Simulation summary

Th2Pd [I4/mcm] was studied in r2SCAN, where its spectral width of the hyperbolic region equals 0.00 eV, its chroma C* equals 2, its L* equals 88, its CIE a* equals -1, its CIE 1976 colour parameter b* equals 2 and its minimum plasma energy over polarizations equals 3.81 eV.
Within r2SCAN, HfTa15O35 [Pm] is found to have a spectral width of the hyperbolic region of 0.07 eV, a chroma C* of 2, a L* of 47, a CIE a* of 1, a CIE 1976 colour parameter b* of -1 and a minimum plasma energy over polarizations of 0.00 eV.
Within r2SCAN, Ba2N [R-3m] is found to have a spectral width of the hyperbolic region of 0.33 eV, a chroma C* of 5, a L* of 60, a CIE a* of -4, a CIE 1976 colour parameter b* of -2 and a minimum plasma energy over polarizations of 0.60 eV.
Within r2SCAN, Ca3Zn2 [P4/mbm] is found to have a spectral width of the hyperbolic region of 0.00 eV, a chroma C* of 1, a L* of 90, a CIE a* of -1, a CIE 1976 colour parameter b* of 1 and a minimum plasma energy over polarizations of 3.80 eV.
D023 ZrAl3 [I4/mmm] was studied in r2SCAN, where its spectral width of the hyperbolic region equals 0.00 eV, its L* equals 81 and its minimum plasma energy over polarizations equals 3.52 eV.
Within r2SCAN, Ca2PtCd [Fm-3m] is found to have a spectral width of the hyperbolic region of 0.00 eV, a chroma C* of 8, a L* of 74, a CIE a* of 4, a CIE 1976 colour parameter b* of 7 and a minimum plasma energy over polarizations of 6.34 eV.
Within r2SCAN, TiAl3C [P4/mmm] is found to have a spectral width of the hyperbolic region of 0.00 eV, a chroma C* of 3, a L* of 90, a CIE a* of -2, a CIE 1976 colour parameter b* of 3 and a minimum plasma energy over polarizations of 5.57 eV.
Within r2SCAN, Pd2Al [Pnma] is found to have a spectral width of the hyperbolic region of 0.00 eV, a chroma C* of 9, a L* of 82, a CIE a* of 0.00, a CIE 1976 colour parameter b* of 9 and a minimum plasma energy over polarizations of 3.90 eV.
Within r2SCAN+rVV10, AuTeSe [P2/c] is found to have a spectral width of the hyperbolic region of 0.00 eV, a chroma C* of 9, a L* of 84, a CIE a* of -2, a CIE 1976 colour parameter b* of 9 and a minimum plasma energy over polarizations of 1.32 eV.
Within r2SCAN, MgHgCd [P4mm] is found to have a spectral width of the hyperbolic region of 0.00 eV, a chroma C* of 1, a L* of 94, a CIE a* of -1, a CIE 1976 colour parameter b* of -1 and a minimum plasma energy over polarizations of 8.39 eV.
Within r2SCAN, Mo3Si4 [I4/mmm] is found to have a spectral width of the hyperbolic region of 0.00 eV, a chroma C* of 3, a L* of 75, a CIE a* of -1, a CIE 1976 colour parameter b* of 2 and a minimum plasma energy over polarizations of 2.41 eV.
CuBi [Pmma] was studied in r2SCAN, where its spectral width of the hyperbolic region equals 0.00 eV, its chroma C* equals 3, its L* equals 81, its CIE a* equals 2, its CIE 1976 colour parameter b* equals -2 and its minimum plasma energy over polarizations equals 2.33 eV.
ThRu3C [Pm-3m] was studied in r2SCAN, where its spectral width of the hyperbolic region equals 0.00 eV, its chroma C* equals 3, its L* equals 72, its CIE a* equals 2, its CIE 1976 colour parameter b* equals -1 and its minimum plasma energy over polarizations equals 4.79 eV.
Within r2SCAN, Ti4AlSiC2 [P-6m2] is found to have a spectral width of the hyperbolic region of 0.00 eV, a chroma C* of 2, a L* of 73, a CIE a* of 2, a CIE 1976 colour parameter b* of 0.00 and a minimum plasma energy over polarizations of 2.89 eV.
Within r2SCAN+rVV10, PbHf2N3 [R-3m] is found to have a spectral width of the hyperbolic region of 0.73 eV, a chroma C* of 5, a L* of 61, a CIE a* of 4, a CIE 1976 colour parameter b* of -1 and a minimum plasma energy over polarizations of 0.44 eV.
ThNi2P2 [Pnma] was studied in r2SCAN, where its spectral width of the hyperbolic region equals 0.00 eV, its chroma C* equals 2, its L* equals 72, its CIE a* equals -1, its CIE 1976 colour parameter b* equals -2 and its minimum plasma energy over polarizations equals 2.31 eV.
Mg8PdHg [P4/mmm] was studied in r2SCAN, where its spectral width of the hyperbolic region equals 0.00 eV, its chroma C* equals 1, its L* equals 94, its CIE a* equals -1, its CIE 1976 colour parameter b* equals 0.00 and its minimum plasma energy over polarizations equals 5.98 eV.
Within r2SCAN, Lu3Ni2B2N3 [I4/mmm] is found to have a spectral width of the hyperbolic region of 0.00 eV, a minimum plasma energy over polarizations of 2.38 eV and a plasmonic FOM (−Re ε/Im ε) at 633 nm of 0.00.
Within r2SCAN+rVV10, Li4Zn5Si3 [P3m1] is found to have a spectral width of the hyperbolic region of 0.42 eV, a chroma C* of 5, a L* of 79, a CIE a* of 0.00, a CIE 1976 colour parameter b* of -5 and a minimum plasma energy over polarizations of 1.88 eV.
Within r2SCAN+rVV10, YRh3Si2 [Imma] is found to have a spectral width of the hyperbolic region of 0.00 eV, a chroma C* of 10, a L* of 78, a CIE a* of -3, a CIE 1976 colour parameter b* of 9 and a minimum plasma energy over polarizations of 1.92 eV.
ThRe2SiC [Cmcm] was studied in r2SCAN, where its spectral width of the hyperbolic region equals 0.00 eV, its chroma C* equals 5, its L* equals 76, its CIE a* equals 4, its CIE 1976 colour parameter b* equals 4 and its minimum plasma energy over polarizations equals 2.82 eV.
Within r2SCAN, Na2CaPt [Cmcm] is found to have a spectral width of the hyperbolic region of 0.00 eV, a chroma C* of 8, a L* of 78, a CIE a* of 3, a CIE 1976 colour parameter b* of 8 and a minimum plasma energy over polarizations of 3.08 eV.
ScRh3Ir2 [P-3m1] was studied in r2SCAN, where its spectral width of the hyperbolic region equals 0.00 eV, its chroma C* equals 8, its L* equals 88, its CIE a* equals -2, its CIE 1976 colour parameter b* equals 8 and its minimum plasma energy over polarizations equals 4.73 eV.
TiRh [P4/mmm] was studied in r2SCAN, where its spectral width of the hyperbolic region equals 0.00 eV, its chroma C* equals 6, its L* equals 75, its CIE a* equals 6, its CIE 1976 colour parameter b* equals -1 and its minimum plasma energy over polarizations equals 4.88 eV.
CuThCl [P-3m1] was studied in r2SCAN, where its spectral width of the hyperbolic region equals 0.00 eV, its chroma C* equals 10, its L* equals 64, its CIE a* equals -3, its CIE 1976 colour parameter b* equals 9 and its minimum plasma energy over polarizations equals 0.25 eV.
BaZnSb2 [I4/mmm] was studied in r2SCAN, where its spectral width of the hyperbolic region equals 1.17 eV, its chroma C* equals 17, its L* equals 63, its CIE a* equals 2, its CIE 1976 colour parameter b* equals -17 and its minimum plasma energy over polarizations equals 0.66 eV.
LuMgAl [P-62m] was studied in r2SCAN, where its spectral width of the hyperbolic region equals 0.00 eV, its chroma C* equals 3, its L* equals 85, its CIE a* equals -1, its CIE 1976 colour parameter b* equals 3 and its minimum plasma energy over polarizations equals 2.22 eV.
NaTi2NbS6 [P-31m] was studied in r2SCAN+rVV10, where its spectral width of the hyperbolic region equals 0.52 eV, its chroma C* equals 27, its L* equals 63, its CIE a* equals 11, its CIE 1976 colour parameter b* equals 25 and its minimum plasma energy over polarizations equals 0.65 eV.
Within r2SCAN, Ta8Nb [I4/mmm] is found to have a spectral width of the hyperbolic region of 0.00 eV, a chroma C* of 11, a L* of 69, a CIE a* of 10, a CIE 1976 colour parameter b* of -4 and a minimum plasma energy over polarizations of 7.82 eV.
Within r2SCAN+rVV10, GeSb [P-3m1] is found to have a spectral width of the hyperbolic region of 0.00 eV, a chroma C* of 0.00, a L* of 96, a CIE a* of 0.00, a CIE 1976 colour parameter b* of 0.00 and a minimum plasma energy over polarizations of 7.83 eV.
PdSb2 [Pa-3] was studied in r2SCAN, where its spectral width of the hyperbolic region equals 0.00 eV, its chroma C* equals 1, its L* equals 84, its CIE a* equals 1, its CIE 1976 colour parameter b* equals 0.00 and its minimum plasma energy over polarizations equals 2.92 eV.
Within r2SCAN, Pb5Zn8S8 [P3m1] is found to have a spectral width of the hyperbolic region of 0.21 eV, a chroma C* of 5, a L* of 72, a CIE a* of 1, a CIE 1976 colour parameter b* of 5 and a minimum plasma energy over polarizations of 0.00 eV.